Simulation summary

1. tetragonal PtCuZn2 (space group I4/mmm, no. 139): r²SCAN mean atoms-in-molecules (AIM) charge on Pt -1.02 e, mean atoms-in-molecules (AIM) charge on Cu 0.14 e, mean atoms-in-molecules (AIM) charge on Zn 0.44 e
2. AgSb2O6 (space group C2/m): r²SCAN mean atoms-in-molecules (AIM) charge on Ag 1.16 e, mean atoms-in-molecules (AIM) charge on Sb 3.04 e, mean atoms-in-molecules (AIM) charge on O -1.21 e
3. Cu5ZnAl2 (space group I41/amd): r²SCAN mean atoms-in-molecules (AIM) charge on Cu -0.64 e, mean atoms-in-molecules (AIM) charge on Zn 0.09 e, mean atoms-in-molecules (AIM) charge on Al 1.56 e
4. tetragonal PZT 50/50 (space group P4mm, no. 99): r²SCAN mean atoms-in-molecules (AIM) charge on Pb 1.41 e, mean atoms-in-molecules (AIM) charge on Zr 2.62 e, mean atoms-in-molecules (AIM) charge on Ti 2.31 e, mean atoms-in-molecules (AIM) charge on O -1.29 e
5. rhombohedral Ba7Ca2Mn5O20 (space group R-3m, no. 166): r²SCAN+U mean atoms-in-molecules (AIM) charge on Ba 1.60 e, mean atoms-in-molecules (AIM) charge on Ca 1.55 e, mean atoms-in-molecules (AIM) charge on Mn 1.95 e, mean atoms-in-molecules (AIM) charge on O -1.20 e
6. Pd8GeBi2 (space group Immm): r²SCAN mean atoms-in-molecules (AIM) charge on Pd -0.21 e, mean atoms-in-molecules (AIM) charge on Ge 0.57 e, mean atoms-in-molecules (AIM) charge on Bi 0.57 e
7. Zr3Ni4Ge2 (space group P-62m): r²SCAN mean atoms-in-molecules (AIM) charge on Zr 1.57 e, mean atoms-in-molecules (AIM) charge on Ni -0.55 e, mean atoms-in-molecules (AIM) charge on Ge -1.26 e
8. orthorhombic Li4Ra3As4 (space group Immm, no. 71): r²SCAN+rVV10 mean atoms-in-molecules (AIM) charge on Li 0.87 e, mean atoms-in-molecules (AIM) charge on Ra 1.27 e, mean atoms-in-molecules (AIM) charge on As -1.82 e